| Compound | Case | Theory | Remark | IR intensity per cell with the field normal to the surface [km/mol] |
|---|---|---|---|---|
| a-SiO2 surface at a coverage of 4.1 OH/nm² | band of the umbrella of CH3 bonded to Si (mixed with the twist of CH2 bonded to C and N; 3 modes per cell) at the reacting site after the step O-H* + SiMe3(NC4H8) → O-SiMe2(NC4H8)* + CH4, 1.5 nm² cell | r2SCAN+rVV10 | not checked against measurements; one small patch, and a learned potential made the glass; the product may have lower forms | 28 |